crystal, symmetry, system, functional, result
K2LiAlH6, #225, -, HSE06, computed bandgap 3.5 eV
Hf2Ta2CN3, #99, on the lattice of Hf2Zr2CN3, optB88-vdW, average DOS within approximately ±0.2 eV of the Fermi level 0.357 states/eV per atom
Al3As2Sb, #156, -, HSE06, computed minimum direct band gap 1.438 eV
TaPd2, #139, -, HSEsol, computed bandgap 0.0 eV